Calculations on a C atom (bonded to H, 2 C and Y; one of 12 alike) of intact adsorbed Y(MeCp)3 on α-cristobalite SiO2(101) slab with single (Q3) silanols at a coverage of 4.9 nm⁻² (at a coverage of 0.61/nm²) with HSE06 ΔSCF on r2SCAN+rVV10 geometries (remark: not checked against measurements) yield a core-level C 1s binding-energy shift (relative to C bonded to H, 2 C and Y in gaseous Y(MeCp)3, a mean over 12 such atoms) of -0.44 eV.